Relaxed structures from a DFT study of interstitial H in amorphous Sn-Zn oxide (Sn:Zn = 1:1)

They can include metastable forms and reference structures, such as a clean host or a free molecule. Learned potentials proposed many of the starting structures, and made any amorphous part.

A periodic cell (HO93Sn31Zn31, charge +1), relaxed in r2SCAN:
156
Lattice="12.4206 0 0 0 12.4206 0 0 0 12.4206" pbc="T T T"
O 3.296 2.071 0.083
Zn 6.507 11.097 0.142
O 1.229 4.177 0.345
Sn 2.781 5.552 0.303
Zn 11.406 6.862 0.266
O 11.151 11.486 0.315
O 4.761 6.201 0.431
Zn 8.591 8.557 0.416
Zn 12.297 9.923 0.367
O 8.478 10.639 0.388
O 3.021 9.125 0.638
Zn 2.84 11.194 0.62
O 11.218 2.234 1.115
Sn 12.288 0.486 1.232
Sn 5.602 4.588 1.359
O 8.144 5.231 1.425
O 11.374 5.219 1.367
O 8.385 1.049 1.598
Zn 9.331 2.651 1.729
O 9.875 7.501 1.658
O 6.914 8.2 1.677
O 1.186 11.409 1.673
Sn 0.046 3.642 1.838
O 1.991 6.625 1.821
Zn 6.487 1.174 1.884
O 3.412 4.293 1.923
O 3.728 0.188 2.126
O 1.216 1.95 2.09
O 6.445 11.433 2.056
Sn 3.269 2.149 2.174
O 5.334 2.702 2.163
O 11.853 9.316 2.178
Zn 8.643 11.628 2.235
Sn 9.809 5.591 2.54
Sn 2.803 8.389 2.458
Zn 7.033 6.705 2.974
O 11.516 12.353 3.064
O 5.818 5.232 3.181
Zn 6.971 9.422 3.185
O 9.829 3.681 3.251
Zn 3.018 5.551 3.427
Sn 10.538 8.424 3.389
O 8.984 9.785 3.369
O 3.809 10.015 3.357
Sn 0.276 10.707 3.364
Sn 4.966 11.674 3.421
O 3.891 7.245 3.64
O 0.129 3.94 3.807
O 11.317 6.603 3.781
O 1.518 9.073 3.894
O 5.65 1.035 4.119
O 8.565 5.959 4.087
Zn 5.68 3.522 4.161
O 2.821 2.251 4.324
H 12.106 3.152 4.262
O 8.775 12.257 4.319
O 6.317 10.677 4.534
Zn 10.515 0.617 4.647
O 7.401 2.909 4.611
O 6.809 7.905 4.607
O 11.316 9.842 4.697
O 1.389 11.634 4.756
Zn 1.164 1.11 4.914
O 1.948 5.382 5.024
Zn 7.399 1.012 5.119
Sn 8.847 4.159 5.065
Zn 4.945 7.673 5.106
O 11.77 1.901 5.233
Sn 2.803 10.159 5.209
Sn 12.336 5.568 5.27
Sn 9.231 10.448 5.338
Zn 4.258 1.338 5.456
O 4.4 4.136 5.543
O 4.073 11.748 5.508
O 9.513 8.249 5.613
O 10.669 4.614 5.783
Sn 2.393 3.662 6.083
Zn 12.345 9.132 6.165
O 4.405 9.229 6.198
Sn 7.755 7.32 6.285
O 10.39 11.788 6.314
O 12.241 7.161 6.511
Sn 5.803 10.805 6.49
O 9.166 2.736 6.612
O 7.738 10.036 6.582
O 1.769 1.759 6.71
O 0.478 4.065 6.727
O 8.16 5.35 6.686
O 1.7 9.492 6.699
O 6.647 0.245 6.847
O 5.707 6.794 6.77
Sn 11.218 2.871 6.969
Sn 5.044 4.957 7.316
O 4.304 1.596 7.365
Zn 10.406 7.775 7.398
O 6.394 3.517 7.598
O 11.238 9.59 7.763
O 3.188 4.226 7.86
O 3.01 6.975 7.964
Zn 1.105 7.352 7.965
Zn 4.442 8.249 8.03
Sn 11.384 11.589 8.046
Sn 2.657 0.716 8.153
O 11.016 1.202 8.243
Sn 8.361 3.877 8.194
O 8.353 7.918 8.165
Sn 6.066 1.536 8.367
O 5.861 9.815 8.37
O 3.557 11.373 8.419
Zn 7.936 9.827 8.542
Zn 2.035 10.121 8.502
O 0.962 11.94 8.455
O 10.412 4.01 8.571
Zn 9.251 0.758 9.105
O 7.909 2.057 9.057
O 10.752 7.002 9.145
O 0.863 5.722 9.182
O 4.946 5.63 9.261
Sn 2.88 5.588 9.425
O 0.961 8.739 9.392
O 8.813 11.267 9.388
O 5.692 0.034 9.715
O 7.849 4.899 9.834
Sn 11.49 5.187 9.8
O 3.56 9.098 9.845
Zn 11.508 8.831 9.944
O 2.619 1.425 10.012
O 5.24 2.565 9.956
Zn 8.937 7.413 10.027
Sn 4.853 10.617 10.007
O 11.427 11.142 10.017
Zn 5.864 4.348 10.312
Zn 0.696 12.02 10.54
O 12.24 3.392 10.556
O 2.993 4.272 10.968
O 9.627 0.767 11.084
O 2.598 6.783 11.145
O 9.84 9.036 11.054
Sn 4.616 1.155 11.213
Sn 2.018 8.688 11.18
Sn 1.667 2.733 11.298
Sn 9.753 11.111 11.253
Zn 10.844 2.312 11.423
O 10.324 5.729 11.378
O 5.988 9.635 11.415
O 7.793 7.057 11.604
O 1.443 10.58 11.552
O 4.034 11.688 11.597
O 0.519 1.095 11.787
Sn 8.385 5.048 11.831
Zn 8.03 1.545 11.925
O 0.111 8.171 11.926
O 9.137 3.183 12.12
O 6.503 4.087 12.105
O 6.297 0.801 12.299
Zn 5.969 7.839 12.329

A periodic cell (HO93Sn31Zn31, charge +1), relaxed in HSE06:
156
Lattice="12.4206 0 0 0 12.4206 0 0 0 12.4206" pbc="T T T"
O 3.298 2.077 0.083
Zn 6.518 11.101 0.133
Sn 2.742 5.568 0.289
Zn 11.412 6.854 0.259
O 11.171 11.495 0.286
O 1.224 4.168 0.352
O 4.71 6.202 0.422
Zn 8.611 8.557 0.424
Zn 12.308 9.924 0.361
O 8.489 10.656 0.391
O 3 9.123 0.639
Zn 2.834 11.191 0.605
O 11.221 2.228 1.125
Sn 12.288 0.483 1.228
Sn 5.497 4.58 1.344
O 11.418 5.23 1.399
O 8.244 5.258 1.427
O 8.355 1.084 1.615
Zn 9.32 2.682 1.728
O 9.912 7.509 1.671
O 6.931 8.191 1.669
O 1.188 11.426 1.67
Sn 0.047 3.627 1.837
O 1.989 6.641 1.814
Zn 6.449 1.179 1.875
O 3.385 4.299 1.908
O 3.741 0.192 2.136
O 1.218 1.95 2.083
O 6.442 11.44 2.052
Sn 3.257 2.135 2.176
O 5.29 2.707 2.164
O 11.876 9.334 2.175
Zn 8.595 11.654 2.252
Sn 2.812 8.398 2.453
Sn 9.861 5.597 2.566
Zn 7.088 6.666 2.939
O 5.841 5.223 3.131
O 11.534 12.346 3.057
Zn 6.99 9.378 3.209
O 9.836 3.686 3.263
O 3.813 10.021 3.349
Zn 2.964 5.576 3.407
Sn 10.572 8.438 3.37
O 8.998 9.753 3.395
Sn 0.294 10.714 3.357
Sn 4.976 11.666 3.417
O 3.878 7.249 3.636
O 0.117 3.935 3.797
O 11.326 6.623 3.809
O 1.537 9.088 3.877
O 5.655 1.02 4.112
O 8.596 5.949 4.093
Zn 5.691 3.549 4.156
O 2.824 2.255 4.318
H 12.103 3.158 4.257
O 8.779 12.231 4.328
O 6.306 10.651 4.522
Zn 10.533 0.583 4.649
O 7.399 2.923 4.635
O 6.825 7.861 4.616
O 11.335 9.825 4.683
O 1.406 11.632 4.74
Zn 1.171 1.108 4.924
O 1.931 5.358 5.018
Zn 7.399 1.009 5.115
Sn 8.856 4.159 5.064
Zn 4.957 7.659 5.099
O 11.77 1.884 5.249
Sn 2.815 10.161 5.196
Sn 12.336 5.558 5.285
Sn 9.237 10.422 5.343
Zn 4.261 1.327 5.46
O 4.086 11.736 5.502
O 4.402 4.122 5.56
O 9.499 8.257 5.657
O 10.679 4.603 5.776
Sn 2.399 3.658 6.081
Zn 12.362 9.113 6.156
O 4.41 9.227 6.18
Sn 7.758 7.297 6.296
O 10.408 11.746 6.305
O 12.251 7.146 6.516
Sn 5.806 10.806 6.473
O 9.173 2.752 6.609
O 7.737 10.076 6.581
O 1.806 1.759 6.706
O 0.478 4.04 6.713
O 8.182 5.345 6.691
O 1.712 9.517 6.68
O 6.615 0.25 6.841
O 5.71 6.764 6.769
Sn 11.212 2.864 6.96
Sn 5.038 4.947 7.328
O 4.305 1.597 7.379
Zn 10.406 7.792 7.412
O 6.393 3.53 7.622
O 3.176 4.246 7.848
O 11.27 9.596 7.761
O 3.002 6.978 7.99
Zn 1.092 7.335 7.992
Zn 4.423 8.265 8.019
Sn 11.401 11.591 8.03
Sn 2.659 0.733 8.17
O 10.997 1.186 8.21
Sn 8.364 3.868 8.193
O 8.322 7.923 8.168
Sn 6.06 1.536 8.37
O 5.831 9.844 8.353
O 3.529 11.392 8.44
Zn 7.902 9.839 8.539
Zn 2.015 10.135 8.491
O 0.954 11.966 8.457
O 10.417 4.004 8.561
O 7.909 2.044 9.015
Zn 9.243 0.738 9.113
O 0.856 5.702 9.193
O 10.746 6.991 9.151
O 4.931 5.602 9.265
Sn 2.876 5.583 9.427
O 0.959 8.744 9.392
O 8.776 11.258 9.426
O 5.671 0.043 9.71
Sn 11.484 5.172 9.794
O 3.552 9.115 9.849
O 7.874 4.867 9.851
O 2.622 1.464 10.008
O 5.261 2.56 9.974
Zn 8.933 7.414 10.021
Zn 11.507 8.826 9.951
Sn 4.833 10.633 10.001
O 11.4 11.159 9.994
Zn 5.899 4.343 10.317
O 12.239 3.391 10.566
Zn 0.662 12.018 10.551
O 2.96 4.286 10.973
O 9.622 0.763 11.09
O 2.574 6.789 11.134
O 9.846 9.045 11.066
Sn 4.609 1.16 11.212
Sn 2.013 8.692 11.168
Sn 1.662 2.736 11.305
Sn 9.75 11.112 11.253
Zn 10.832 2.319 11.435
O 10.348 5.7 11.381
O 5.966 9.653 11.404
O 1.439 10.574 11.54
O 7.806 7.052 11.601
O 4.016 11.706 11.578
O 0.534 1.1 11.798
Sn 8.4 5.055 11.852
O 0.119 8.171 11.918
Zn 8.037 1.531 11.954
O 9.127 3.186 12.126
O 6.505 4.148 12.144
O 6.282 0.805 12.293
Zn 5.982 7.845 12.322

A periodic cell (HO93Sn31Zn31, charge -1), relaxed in r2SCAN:
156
Lattice="12.4206 0 0 0 12.4206 0 0 0 12.4206" pbc="T T T"
O 3.17 1.933 0.022
Zn 6.497 11.076 0.114
Zn 11.441 6.87 0.194
O 1.139 4.086 0.35
Sn 2.646 5.497 0.357
O 4.643 6.162 0.428
Zn 8.579 8.566 0.392
Zn 12.347 9.982 0.367
O 8.475 10.654 0.361
O 11.102 11.482 0.353
O 3.005 9.108 0.619
Zn 2.849 11.168 0.621
O 11.138 2.301 1.099
Sn 12.191 0.526 1.232
Sn 5.373 4.473 1.32
O 8.5 4.855 1.346
O 11.464 5.286 1.322
O 8.368 1.171 1.607
Zn 9.241 2.867 1.647
O 9.851 7.524 1.625
O 1.126 11.427 1.627
O 6.898 8.159 1.652
O 5.17 2.555 1.849
O 1.81 6.656 1.76
Zn 6.474 1.187 1.922
O 3.762 0.011 1.956
O 1.121 1.906 2.041
Sn 0 3.649 1.962
O 3.307 4.26 1.956
O 6.484 11.389 2.026
Sn 3.201 1.983 2.105
O 11.837 9.338 2.156
Zn 8.589 11.684 2.209
Sn 2.794 8.315 2.423
Sn 9.932 5.623 2.507
O 5.992 5.16 2.996
Zn 7.057 6.705 2.961
O 11.491 12.355 3.078
Zn 6.927 9.34 3.2
O 10.067 3.697 3.275
O 8.933 9.778 3.339
O 3.859 9.905 3.333
Sn 0.278 10.722 3.35
Sn 10.514 8.458 3.356
Sn 4.962 11.608 3.351
Zn 2.521 5.478 3.499
O 0.688 4.4 3.642
O 3.724 7.064 3.605
O 11.31 6.668 3.787
O 1.512 9.064 3.834
O 5.661 0.977 3.99
O 8.6 5.942 3.965
O 2.821 1.784 4.066
O 8.738 12.282 4.277
O 6.331 10.649 4.49
O 7.354 3.02 4.576
Zn 5.875 4.165 4.622
O 6.701 7.782 4.641
Zn 10.485 0.616 4.66
O 11.288 9.869 4.67
O 1.38 11.571 4.793
Zn 1.131 1.13 4.874
Zn 7.341 1.071 5.049
Sn 8.928 4.191 4.998
Zn 4.834 7.355 5.134
Sn 12.355 5.57 5.242
Sn 2.814 10.074 5.172
Zn 4.209 1.329 5.337
O 11.75 1.811 5.322
Sn 9.18 10.455 5.29
O 1.958 5.573 5.449
H 3.658 3.344 5.459
O 4.078 11.688 5.465
O 4.84 5.372 5.597
O 9.485 8.277 5.583
O 10.716 4.616 5.77
O 4.413 9.139 6.146
Zn 12.316 9.155 6.134
O 10.279 11.757 6.335
Sn 2.279 3.749 6.421
Sn 7.721 7.468 6.368
Sn 5.771 10.793 6.426
O 12.204 7.174 6.499
O 7.68 9.94 6.519
O 9.127 2.772 6.55
O 8.163 5.425 6.603
O 1.688 1.751 6.728
O 1.712 9.347 6.656
O 6.619 0.264 6.78
O 0.379 4.062 6.934
Sn 11.18 2.817 6.976
O 4.236 1.516 7.29
O 5.94 7.141 7.312
Zn 10.436 7.774 7.387
O 6.268 3.654 7.583
Sn 5.066 5.313 7.555
Zn 1.244 7.318 7.805
O 11.281 9.571 7.769
O 3.319 4.221 8.049
O 3.157 6.885 7.969
Sn 2.571 0.658 8.111
Sn 8.287 3.944 8.108
Zn 4.479 8.33 8.069
Sn 11.17 11.544 8.133
O 8.496 8.017 8.21
O 10.925 1.183 8.291
Sn 5.97 1.588 8.295
O 5.897 9.958 8.352
Zn 1.879 10.142 8.425
O 3.45 11.307 8.433
O 0.844 11.912 8.404
O 10.335 4.014 8.537
Zn 7.947 9.892 8.496
O 7.812 2.11 8.94
Zn 9.156 0.857 9.132
O 0.891 5.744 9.131
O 10.79 7.002 9.143
O 9.073 11.282 9.157
O 1.037 8.671 9.338
Sn 2.863 5.606 9.546
O 4.925 5.718 9.542
O 5.639 0.062 9.645
Sn 11.501 5.172 9.712
O 7.793 4.941 9.774
Zn 11.558 8.788 9.934
O 3.655 9.011 9.877
O 2.519 1.37 9.971
O 5.175 2.567 9.953
Zn 8.953 7.408 10.037
Sn 4.837 10.619 9.988
O 11.492 11.021 10.09
O 12.244 3.379 10.433
Zn 5.866 4.302 10.37
Zn 0.726 12.037 10.495
O 2.95 4.238 11.034
O 9.781 9.023 11.035
O 9.579 0.68 11.065
Sn 2.037 8.7 11.146
Sn 4.609 1.125 11.204
O 2.467 6.76 11.208
Sn 9.788 11.077 11.248
Sn 1.598 2.704 11.282
O 10.352 5.708 11.322
Zn 10.864 2.281 11.363
O 6.015 9.611 11.379
O 1.49 10.601 11.515
O 7.804 7.005 11.637
O 4.036 11.656 11.553
O 0.364 1.102 11.729
O 9.125 3.107 11.796
Sn 8.424 4.997 11.76
O 0.068 8.252 11.852
Zn 8.025 1.513 11.958
O 6.526 4.134 12.156
O 6.303 0.733 12.255
Zn 5.951 7.765 12.29

A periodic cell (HO93Sn31Zn31, charge -1), relaxed in HSE06:
156
Lattice="12.4206 0 0 0 12.4206 0 0 0 12.4206" pbc="T T T"
O 3.18 1.942 0.012
Zn 6.512 11.082 0.105
Zn 11.445 6.856 0.183
O 1.144 4.099 0.343
O 11.125 11.502 0.339
Sn 2.649 5.504 0.351
O 4.633 6.154 0.425
Zn 8.596 8.569 0.395
Zn 12.361 9.99 0.353
O 8.489 10.673 0.357
O 2.989 9.102 0.624
Zn 2.855 11.164 0.615
O 11.158 2.302 1.123
Sn 12.21 0.532 1.236
Sn 5.355 4.476 1.312
O 8.518 4.895 1.342
O 11.47 5.285 1.339
O 8.349 1.192 1.619
O 9.873 7.523 1.628
O 1.136 11.443 1.627
Zn 9.249 2.878 1.651
O 6.913 8.154 1.652
O 5.157 2.566 1.844
O 1.828 6.659 1.754
Zn 6.448 1.183 1.906
Sn 0.022 3.656 1.946
O 3.303 4.263 1.939
O 3.778 0.014 1.952
O 1.139 1.92 2.021
O 6.48 11.399 2.019
Sn 3.207 1.976 2.096
O 11.855 9.357 2.143
Zn 8.559 11.704 2.225
Sn 2.796 8.314 2.42
Sn 9.944 5.624 2.518
O 5.992 5.156 2.975
Zn 7.077 6.687 2.956
O 11.518 12.354 3.075
Zn 6.94 9.308 3.224
O 10.044 3.708 3.283
Sn 10.543 8.47 3.322
O 3.852 9.914 3.324
Sn 0.294 10.725 3.34
Sn 4.966 11.601 3.343
O 8.944 9.74 3.365
Zn 2.507 5.483 3.498
O 0.663 4.413 3.629
O 3.709 7.075 3.612
O 11.298 6.686 3.797
O 1.523 9.074 3.815
O 5.659 0.961 3.984
O 2.83 1.78 4.048
O 8.613 5.935 3.97
O 8.746 12.249 4.289
O 6.313 10.631 4.478
O 7.359 3.027 4.611
Zn 5.884 4.177 4.607
O 11.301 9.848 4.65
Zn 10.507 0.574 4.671
O 6.714 7.757 4.659
O 1.392 11.563 4.775
Zn 1.142 1.123 4.885
Zn 7.337 1.057 5.043
Sn 8.932 4.195 5.003
Zn 4.838 7.343 5.136
Sn 12.34 5.576 5.239
Sn 2.82 10.072 5.158
Zn 4.196 1.3 5.338
O 11.749 1.794 5.341
Sn 9.186 10.421 5.299
H 3.575 3.362 5.427
O 1.921 5.56 5.452
O 4.082 11.671 5.458
O 4.835 5.355 5.609
O 9.47 8.282 5.636
O 10.724 4.607 5.758
O 4.411 9.142 6.135
Zn 12.319 9.144 6.129
O 10.297 11.707 6.332
Sn 2.253 3.753 6.439
Sn 7.721 7.452 6.388
Sn 5.768 10.789 6.411
O 12.201 7.167 6.502
O 7.67 9.966 6.513
O 9.136 2.79 6.554
O 8.177 5.424 6.614
O 1.716 9.368 6.637
O 1.7 1.746 6.732
O 6.584 0.262 6.772
Sn 11.172 2.81 6.973
O 0.363 4.042 6.952
O 4.228 1.52 7.296
O 5.936 7.123 7.309
Zn 10.434 7.789 7.405
O 6.266 3.665 7.606
Sn 5.058 5.302 7.557
Zn 1.23 7.305 7.823
O 11.308 9.576 7.779
O 3.305 4.237 8.042
O 3.148 6.886 7.986
Sn 2.564 0.669 8.126
Sn 8.285 3.935 8.106
Zn 4.475 8.328 8.064
Sn 11.17 11.54 8.139
O 8.472 8.028 8.222
O 10.908 1.169 8.264
Sn 5.957 1.583 8.293
O 5.873 9.979 8.338
Zn 1.856 10.154 8.409
O 0.831 11.928 8.412
O 10.334 4.009 8.534
Zn 7.926 9.908 8.487
O 3.424 11.325 8.451
O 7.803 2.095 8.901
Zn 9.15 0.848 9.131
O 0.887 5.733 9.152
O 10.788 6.994 9.152
O 9.081 11.274 9.164
O 1.046 8.674 9.34
Sn 2.862 5.607 9.548
O 4.917 5.697 9.533
O 5.623 0.065 9.638
Sn 11.496 5.16 9.704
O 7.812 4.904 9.787
Zn 11.568 8.785 9.943
O 3.654 9.023 9.882
O 2.507 1.4 9.964
O 5.183 2.555 9.958
Zn 8.961 7.423 10.04
Sn 4.821 10.631 9.978
O 11.486 11.031 10.089
O 12.243 3.383 10.449
Zn 5.883 4.293 10.366
Zn 0.718 12.041 10.506
O 2.932 4.248 11.032
O 9.791 9.04 11.049
O 9.576 0.681 11.063
Sn 2.041 8.698 11.139
Sn 4.608 1.126 11.2
O 2.477 6.765 11.205
Sn 1.599 2.712 11.285
O 10.365 5.684 11.316
Sn 9.8 11.087 11.252
Zn 10.864 2.291 11.385
O 6.003 9.632 11.366
O 1.493 10.591 11.507
O 4.021 11.671 11.531
O 7.819 7.002 11.63
O 0.378 1.114 11.742
O 9.124 3.112 11.836
Sn 8.432 4.999 11.767
O 0.08 8.246 11.848
Zn 8.035 1.504 11.979
O 6.295 0.737 12.242
O 6.528 4.166 12.168
Zn 5.971 7.774 12.285

A periodic cell (HO93Sn31Zn31, charge +1), relaxed in r2SCAN:
156
Lattice="12.4206 0 0 0 12.4206 0 0 0 12.4206" pbc="T T T"
O 3.251 2.075 0.118
Zn 11.313 6.885 0.145
Zn 6.477 11.123 0.15
Sn 2.754 5.457 0.327
Zn 12.268 9.92 0.327
O 11.144 11.49 0.272
O 1.199 4.115 0.421
Zn 8.514 8.577 0.384
O 8.447 10.649 0.4
O 4.689 6.208 0.502
Zn 2.789 11.176 0.598
O 2.974 9.085 0.665
O 11.189 2.235 1.072
Sn 12.255 0.502 1.234
O 11.264 5.225 1.18
Sn 5.601 4.596 1.388
O 8.056 5.213 1.422
O 8.368 1.073 1.574
O 9.822 7.551 1.567
Zn 9.315 2.664 1.733
O 1.794 6.727 1.71
O 6.84 8.189 1.708
O 1.175 11.436 1.662
Zn 6.463 1.199 1.809
Sn 12.327 3.675 1.944
O 3.408 4.338 1.997
O 11.877 9.326 2.141
O 6.413 11.511 2.064
O 3.691 0.247 2.206
O 1.121 1.952 2.201
Sn 3.187 2.196 2.204
O 5.312 2.699 2.15
Zn 8.61 11.657 2.252
Sn 9.791 5.647 2.447
H 1.311 6.168 2.365
Sn 2.827 8.423 2.503
Zn 6.981 6.686 3.011
O 11.444 12.313 3.026
O 10.055 3.735 3.145
Zn 6.925 9.417 3.204
O 5.738 5.194 3.258
Sn 10.518 8.459 3.301
Sn 0.263 10.723 3.347
O 0.657 4.639 3.436
O 8.938 9.758 3.37
O 3.825 10.039 3.38
Sn 4.961 11.747 3.455
O 3.874 7.221 3.63
O 11.246 6.659 3.713
Zn 3.541 5.326 3.843
O 1.512 9.085 3.898
O 8.549 5.924 4.007
O 5.641 1.118 4.221
Zn 5.774 3.352 4.155
O 8.754 12.219 4.309
O 2.802 2.296 4.355
O 7.583 2.874 4.417
O 6.3 10.704 4.54
Zn 10.493 0.58 4.645
O 6.794 7.895 4.625
O 11.289 9.836 4.662
O 1.378 11.672 4.72
Zn 1.12 1.176 4.843
Sn 8.932 4.184 5.005
Zn 7.438 1.019 5.138
Sn 0.024 5.546 5.138
Zn 4.924 7.743 5.109
Sn 2.78 10.209 5.216
O 11.749 1.818 5.251
O 2.136 5.456 5.271
Sn 9.2 10.402 5.345
Zn 4.188 1.351 5.503
O 4.452 4.14 5.491
O 4.067 11.771 5.526
O 10.752 4.609 5.677
O 9.479 8.238 5.656
Sn 2.384 3.639 6.146
Zn 12.339 9.098 6.109
O 4.375 9.254 6.212
Sn 7.722 7.348 6.341
O 10.318 11.757 6.326
O 12.278 7.13 6.416
Sn 5.793 10.813 6.509
O 9.166 2.763 6.561
O 8.187 5.362 6.637
O 7.693 9.982 6.59
O 1.786 1.719 6.713
O 0.475 4.035 6.694
O 1.667 9.534 6.682
O 5.68 6.811 6.776
O 6.667 0.238 6.863
Sn 11.226 2.855 6.904
Sn 5.046 4.966 7.311
Zn 10.44 7.729 7.328
O 4.298 1.573 7.406
O 6.389 3.51 7.551
O 11.255 9.578 7.731
O 3.234 4.19 7.89
Zn 1.096 7.299 7.912
O 3.007 6.97 7.992
Sn 11.387 11.585 8.008
Zn 4.428 8.252 8.059
Sn 2.642 0.703 8.189
O 10.997 1.187 8.216
Sn 8.356 3.88 8.15
O 8.301 7.903 8.223
Sn 6.066 1.525 8.379
O 5.825 9.818 8.389
O 10.408 4.013 8.508
Zn 1.995 10.104 8.501
O 3.515 11.344 8.454
O 0.943 11.939 8.484
Zn 7.906 9.804 8.576
O 7.915 2.057 9.02
Zn 9.249 0.743 9.087
O 10.795 7.011 9.065
O 0.867 5.681 9.151
O 4.937 5.642 9.265
Sn 2.876 5.577 9.443
O 0.963 8.697 9.357
O 8.721 11.275 9.425
O 5.632 0.033 9.719
Sn 11.472 5.184 9.744
O 7.806 4.874 9.801
Zn 11.485 8.855 9.872
O 3.563 9.058 9.894
O 2.617 1.442 10.039
O 5.242 2.561 9.959
Zn 8.96 7.385 10.039
Sn 4.82 10.609 10.035
O 11.377 11.113 9.981
Zn 5.848 4.34 10.287
O 12.2 3.411 10.567
Zn 0.628 11.991 10.555
O 2.968 4.243 10.981
O 9.805 9.029 11.032
O 9.614 0.774 11.069
Sn 4.565 1.17 11.214
O 10.201 5.794 11.238
O 2.544 6.732 11.197
Sn 1.98 8.644 11.163
Sn 9.714 11.109 11.246
Sn 1.612 2.73 11.332
Zn 10.799 2.341 11.427
O 5.96 9.643 11.449
O 1.431 10.548 11.533
O 7.72 7.056 11.604
O 4.018 11.693 11.636
O 0.511 1.072 11.788
Sn 8.314 5.051 11.808
Zn 8.015 1.552 11.892
O 0.054 8.182 11.86
O 9.09 3.204 12.105
O 6.436 4.107 12.097
O 6.277 0.812 12.258
Zn 5.914 7.839 12.348

A periodic cell (HO93Sn31Zn31, charge +1), relaxed in HSE06:
156
Lattice="12.4206 0 0 0 12.4206 0 0 0 12.4206" pbc="T T T"
O 3.254 2.079 0.117
Zn 11.319 6.885 0.135
Zn 6.488 11.131 0.139
O 11.164 11.503 0.249
Sn 2.704 5.474 0.311
Zn 12.283 9.927 0.318
O 1.193 4.108 0.42
Zn 8.542 8.578 0.39
O 8.458 10.67 0.401
O 4.625 6.208 0.491
Zn 2.784 11.163 0.581
O 2.951 9.076 0.671
O 11.198 2.239 1.087
Sn 12.256 0.506 1.231
O 11.317 5.244 1.211
Sn 5.474 4.583 1.369
O 8.178 5.244 1.422
O 8.34 1.119 1.594
O 9.865 7.566 1.574
Zn 9.308 2.711 1.724
O 1.786 6.729 1.716
O 6.86 8.176 1.698
O 1.179 11.457 1.656
Zn 6.427 1.206 1.8
Sn 12.339 3.671 1.946
O 3.374 4.336 1.983
O 11.909 9.346 2.135
O 6.407 11.53 2.056
O 3.698 0.246 2.222
O 1.125 1.959 2.189
Sn 3.174 2.177 2.207
O 5.264 2.7 2.151
Zn 8.559 11.691 2.264
H 1.279 6.183 2.354
Sn 9.854 5.659 2.474
Sn 2.83 8.421 2.502
Zn 7.038 6.637 2.969
O 11.471 12.313 3.023
O 10.071 3.742 3.159
O 5.751 5.186 3.202
Zn 6.95 9.362 3.232
Sn 10.555 8.481 3.275
Sn 0.287 10.734 3.338
O 0.63 4.639 3.445
O 8.954 9.725 3.397
O 3.829 10.036 3.372
Sn 4.968 11.736 3.45
O 3.857 7.216 3.633
O 11.255 6.69 3.739
Zn 3.492 5.327 3.842
O 1.53 9.098 3.883
O 8.584 5.913 4.013
Zn 5.781 3.377 4.143
O 5.642 1.102 4.208
O 8.756 12.194 4.316
O 2.8 2.3 4.357
O 7.578 2.889 4.449
O 6.29 10.675 4.522
Zn 10.508 0.545 4.648
O 6.811 7.844 4.632
O 11.309 9.827 4.645
O 1.399 11.665 4.707
Zn 1.122 1.165 4.872
Sn 8.945 4.183 5.004
Zn 7.434 1.013 5.13
Zn 4.94 7.726 5.104
Sn 0.021 5.531 5.152
Sn 2.796 10.205 5.202
O 11.747 1.792 5.28
O 2.114 5.434 5.279
Sn 9.208 10.377 5.35
Zn 4.192 1.339 5.503
O 4.446 4.15 5.493
O 4.08 11.756 5.518
O 10.759 4.601 5.679
O 9.464 8.247 5.706
Sn 2.381 3.631 6.149
Zn 12.357 9.086 6.096
O 4.385 9.251 6.193
O 10.334 11.715 6.319
O 12.288 7.118 6.416
Sn 7.726 7.321 6.353
Sn 5.797 10.813 6.489
O 9.173 2.779 6.562
O 8.205 5.356 6.644
O 7.692 10.022 6.585
O 1.816 1.716 6.715
O 0.47 4.003 6.686
O 1.684 9.546 6.661
O 5.685 6.786 6.78
O 6.632 0.244 6.855
Sn 11.216 2.847 6.904
Sn 5.034 4.961 7.318
Zn 10.458 7.736 7.338
O 4.294 1.572 7.415
O 6.381 3.526 7.572
O 11.292 9.582 7.728
O 3.223 4.199 7.878
Zn 1.096 7.284 7.925
O 3.008 6.963 8.009
Sn 11.39 11.584 8.003
Sn 8.355 3.875 8.15
Zn 4.413 8.264 8.051
Sn 2.641 0.714 8.205
O 10.974 1.17 8.194
O 8.256 7.909 8.226
Sn 6.054 1.529 8.38
O 5.798 9.851 8.371
O 10.409 4.005 8.507
Zn 1.964 10.123 8.485
O 3.482 11.359 8.479
O 0.928 11.963 8.482
Zn 7.874 9.819 8.568
O 7.907 2.048 8.98
Zn 9.235 0.732 9.099
O 10.779 6.999 9.074
O 0.859 5.665 9.156
O 4.921 5.61 9.269
Sn 2.87 5.568 9.442
O 0.966 8.699 9.352
O 8.712 11.266 9.446
O 5.61 0.042 9.711
Sn 11.467 5.17 9.738
O 7.832 4.846 9.821
Zn 11.488 8.85 9.879
O 3.564 9.066 9.899
O 2.618 1.471 10.036
O 5.257 2.558 9.976
Zn 8.95 7.391 10.027
Sn 4.801 10.624 10.026
O 11.36 11.119 9.968
Zn 5.882 4.336 10.296
O 12.204 3.409 10.571
Zn 0.602 11.992 10.563
O 2.934 4.255 10.985
O 9.808 9.039 11.044
O 9.611 0.769 11.076
Sn 1.977 8.647 11.145
Sn 4.559 1.172 11.211
O 10.232 5.764 11.246
O 2.514 6.736 11.18
Sn 9.716 11.11 11.246
Sn 1.609 2.73 11.337
Zn 10.793 2.35 11.439
O 5.944 9.664 11.435
O 1.435 10.543 11.516
O 7.736 7.055 11.598
O 4.005 11.707 11.619
O 0.522 1.078 11.797
Sn 8.337 5.064 11.831
O 0.062 8.19 11.846
Zn 8.025 1.541 11.925
O 9.083 3.209 12.105
O 6.442 4.176 12.142
O 6.265 0.82 12.25
Zn 5.936 7.851 12.337
